Zr4Ir (space group #87), compare: mixture; PBEsol against the same mixture relaxed again; PBEsol decomposition energy ΔE_decomp (compound minus competing-phase mixture) 17 meV atom⁻¹
HfZr2C3 (space group #164), compare: mixture; PBEsol against the same mixture relaxed again; PBEsol decomposition energy ΔE_decomp (compound minus competing-phase mixture) 2 meV atom⁻¹